- N₂H₄(ad) → NH₂NH(ad) + H(ad) on EtCp/Ir(111) (EtCp precoverage 1.2 × 10¹⁴ cm⁻²), cell cross-section 1.61 nm^2: rev-vdW-DF2 N-H distance in the transition state (breaking bond) 1.45 Å, magnitude of the transition state's imaginary frequency (rigid slab) 1085 cm-1, net Bader charge on the adsorbate in the transition state 0.03 e, zero-point correction to the forward barrier -0.19 eV